formula & space group & functional & remark & result \\
\hline
rocksalt cerium monosulfide & - & r2SCAN & in its own antiferromagnetic order & net magnetic moment μ 0.0 μ_B/atom \\
tetragonal BiOI & P4/nmm & LAK & - & ΔEf -1.0 eV atom⁻¹ \\
Tl4Ta2S11 & P-1 & optB88-vdW & - & unit-cell edge length a 7.868 Å; length of lattice vector b 8.909 Å; c 13.382 Å; lattice angle α 72.48 deg; beta 88.86 deg; lattice angle γ 85.95 deg \\
B2 YRh & Pm-3m & HSEsol & - & site-resolved spin magnetic moment of Rh 0.00 μ_B \\